At the HSE level, interstitial Co (Coᵢ) in cubic ordered Mg₀.₂₅Zn₀.₇₅Se (P-43m, #215) (ordered alloy) (remark: a lower state may be missing; a further charge may be stable; this method missed its lab check) shows a highest stable charge of 2 e and a lowest stable charge of 0.00 e.
According to r2SCAN+rVV10 with HSE06 band edges, interstitial Pt (Ptᵢ) in tetragonal ordered Mg₀.₅Zn₀.₅Se (P-4m2, #115) (ordered alloy) (remark: a lower state may be missing) has a highest stable charge of 2 e and a lowest stable charge of 0.00 e.